| Crystal | Symmetry | System | Method | Remark | Surface energy [J/m2] |
|---|---|---|---|---|---|
| (010)-oriented CuCaGe2O6 surface | C2/c | - | r2SCAN+U+rVV10 | - | 1.0 |
| (0001)-oriented Hf2Mg4C surface | P-3m1 | - | DFT-r2SCAN | - | 0.8 |
| CaNiSi2 | Cmcm | (111) surface, no spin | DFT-r2SCAN | - | 1.3 |
| (0001)-oriented PtZrB surface | P-3m1 | - | DFT-r2SCAN | - | 1.0 |
| (332)-oriented AlIn8As9 surface | I-4m2 | - | r2SCAN+rVV10 | - | 0.7 |
| InGaO3 | R-3 | (10-11) surface | DFT-r2SCAN | - | 1.3 |
| (10-12)-oriented CuSr2LiAs2 surface | P-6m2 | - | r2SCAN+rVV10 | - | 0.9 |
| (10-17)-oriented ScPbS2 surface | R-3m | - | DFT-r2SCAN | - | 0.3 |
| Zn15GeS16 | I-43m | (310) surface | DFT-r2SCAN | perhaps lowered by a distortion | 0.9 |
| (101)-oriented Nb2CuO6 surface | P21/c | - | DFT-r2SCAN | - | 0.8 |
| (301)-oriented Pt2NiMo3 surface | P21/m | spin-unpolarized | DFT-r2SCAN | - | 2.6 |
| SnICl | Pca21 | (210) surface | r2SCAN+rVV10 | - | 0.2 |